{"formula": "a-InZnO (In:Zn = 1:2)", "case": "Zn atom (bonded to 4 O; 3.14 Å from the defect) at an O vacancy with one H 2.4 Å away (charge -1; as H on metal; the missing O was bonded to 2 In and 2 Zn; the metals nearest to the vacant site are In at 1.8 Å, Zn at 2.2 Å, In at 2.4 Å, Zn at 2.4 Å and Zn at 3.5 Å)", "xc": "DFT (r2SCAN)", "remark": "not checked against measurements; a learned potential made the glass; it may ionize in a larger cell; metals trap two of the electrons, and in HSE06 such forms are almost never as stable as charge +1; without the cell's charged background, about 0.2 eV higher per unit of positive charge; with the core hole its sign may differ", "initial-state Zn 1s binding energy relative to the average for zinc in the defect-free film [eV]": 0.32, "Zn 1s binding energy shift without final-state effects, relative to the same atom in the absence of the defect [eV]": 0.06}
{"formula": "a-InZnO (In:Zn = 1:1)", "case": "Zn atom (neighbours O at 1.91, 1.95 and 1.99 Å; H at 1.64 Å; nearest metal Zn at 2.62 Å; 1.64 Å from the defect) at interstitial H (charge -1; as H on metal; nearest metals Zn at 1.6 Å, Zn at 1.7 Å, In at 3.3 Å, Zn at 3.5 Å and In at 3.6 Å)", "xc": "DFT (r2SCAN)", "remark": "not checked against measurements; a learned potential made the glass; usually not the lowest form at this charge; without the cell's charged background, about 0.2 eV higher per unit of positive charge; with the core hole its sign may differ", "initial-state Zn 1s binding energy relative to the average for zinc in the defect-free film [eV]": -0.04, "Zn 1s binding energy shift without final-state effects, relative to the same atom in the absence of the defect [eV]": 0.26}
{"formula": "a-GaZnO (Ga:Zn = 1:5)", "case": "Zn atom (with a share of the trapped electrons; neighbours O at 1.95, 1.99 and 2.04 Å; nearest metal Zn at 2.41 Å; 1.83 Å from the defect) at an O vacancy holding one H (charge -1; as H on metal; the missing O was bonded to 4 Zn; nearest metals Zn at 1.6 Å, Zn at 1.8 Å, Zn at 1.8 Å, Zn at 2.5 Å and Zn at 3.4 Å)", "xc": "DFT (r2SCAN)", "remark": "not checked against measurements; a learned potential made the glass; metals trap two of the electrons, and in HSE06 such forms are almost never as stable as charge +1; without the cell's charged background, about 0.2 eV higher per unit of positive charge; with the core hole its sign may differ", "initial-state Zn 1s binding energy relative to the average for zinc in the defect-free film [eV]": 0.53, "Zn 1s binding energy shift without final-state effects, relative to the same atom in the absence of the defect [eV]": 0.70}
{"formula": "amorphous InGaZnO_x (In/Ga/Zn molar ratio 2/1/3)", "case": "Zn atom (bonded to 4 O; 2.42 Å from the defect) at interstitial H (charge +1; as a hydroxyl; nearest metals Zn at 2.4 Å, Zn at 2.5 Å, Zn at 2.6 Å, Ga at 2.9 Å and Zn at 3.2 Å)", "xc": "DFT (r2SCAN)", "remark": "not checked against measurements; a learned potential made the glass; includes a lasting rearrangement of the glass; without the cell's charged background, about 0.2 eV higher per unit of positive charge; with the core hole its sign may differ", "initial-state Zn 1s binding energy relative to the average for zinc in the defect-free film [eV]": -0.01, "Zn 1s binding energy shift without final-state effects, relative to the same atom in the absence of the defect [eV]": 0.06}